Calculations on CsNiInF6 [Imma, orthorhombic] with r²SCAN+U yield a Ni–F nearest-neighbor distance of 1.96 angstrom, an In–F nearest-neighbor distance of 2.06 angstrom and a Cs–F nearest-neighbor distance of 3.05 angstrom.
With r2SCAN, we obtain for RbAg5Se3 [P4/nbm, tetragonal] an Ag–Se nearest-neighbor distance of 2.67 angstrom and a Rb–Se nearest-neighbor distance of 3.61 angstrom.
With r2SCAN, we obtain for W2Mo [C2/m, monoclinic] a Mo–Mo nearest-neighbor distance of 2.73 angstrom and a W–Mo nearest-neighbor distance of 2.74 angstrom.
With r²SCAN+rVV10, we obtain for LiInGaI3 [P21/m, monoclinic] a Li–I nearest-neighbor distance of 2.75 angstrom, a Ga–I nearest-neighbor distance of 3.13 angstrom and an In–I nearest-neighbor distance of 3.35 angstrom.